Computed values

compound; space group; case; theory; remark; result
scandium trialuminide; Pm-3m, #221; L12 structure, uniaxial-strain loading normal to (110) (transverse strains zero); r2SCAN; -; "true stress σ at a tensile strain of 18% 14.0 GPa; true stress σ at a tensile strain of 21% 14.5 GPa"
strontium fluoride; Fm-3m, #225; fluorite structure, uniaxial tension along [111], all other stress components relaxed; r2SCAN; -; "true stress σ at a tensile strain of 1% 0.84 GPa; true stress σ at a tensile strain of 2.5% 2.05 GPa; true stress σ at a tensile strain of 5% 3.85 GPa; true stress σ at a tensile strain of 7.5% 5.28 GPa; true stress σ at a tensile strain of 10% 6.29 GPa; true stress σ at a tensile strain of 12.5% 6.91 GPa"
pentatungsten trisilicide; I4/mcm, #140; W₅Si₃ structure, under uniaxial tensile stress along [001]; PBEsol; past the first instability in r2SCAN; "true stress σ at a tensile strain of 22.5% 30.3 GPa; true stress σ at a tensile strain of 25% 31.2 GPa; true stress σ at a tensile strain of 27.5% 31.9 GPa; true stress σ at a tensile strain of 30% 32.5 GPa; true stress σ at a tensile strain of 32.5% 33.1 GPa; true stress σ at a tensile strain of 35% 33.6 GPa"
indium nitride; P6₃mc, #186; WZ, [10-10] tension, other σ_ij = 0; PBEsol; -; "true stress σ at a tensile strain of 1% 1.52 GPa; true stress σ at a tensile strain of 2.5% 3.88 GPa; true stress σ at a tensile strain of 5% 7.87 GPa; true stress σ at a tensile strain of 7.5% 11.7 GPa; true stress σ at a tensile strain of 10% 15.4 GPa; true stress σ at a tensile strain of 12.5% 18.8 GPa"